First-principles data

LDA predicts that TaPdPt<sub>2</sub> [Pmmn, no. 59] has a magnetic moment per atom of 0.0 μB/atom.
HSE06 gives Sr<sub>3</sub>La<sub>4</sub>O<sub>9</sub> [Cc, no. 9] a magnetic moment per atom of 0.0 μB/atom.
r2SCAN predicts that GeSiS<sub>3</sub> [P2<sub>1</sub>/c, no. 14] has a magnetic moment per atom of 0.0 μB/atom.
r2SCAN predicts that Ti<sub>3</sub>NbC<sub>2</sub> [R-3m, no. 166] has a magnetic moment per atom of 0.0 μB/atom.